{"compound": "BaAl2Ti2O8", "space_group": "#147", "system": "(10-11)-oriented surface, slab thickness = 4.1 Å", "method": "HSE06", "CBM depth below vacuum [eV]": 1.92}
{"compound": "SrTe3", "space_group": "P-421m", "system": "(100) surface, 3.9 Å film", "method": "PBEsol", "CBM depth below vacuum [eV]": 3.84}